Calculated properties

4H-silicon carbide [P6$_3$mc, no. 186], carbon-site iron ($\mathrm{Fe_{C}}$), polytype 4H, C k-site, charge state +2, 2 unpaired e⁻, Fe relaxed off-site
functional: r2SCAN meta-GGA
on-site force constant of Fe along the softest direction: 6.9 eV/Å²
on-site force constant of Fe along the intermediate principal axis: 20.2 eV/Å²
maximum principal value of the onsite force-constant tensor Φ$_{ii}$ of the iron atom: 20.4 eV/Å²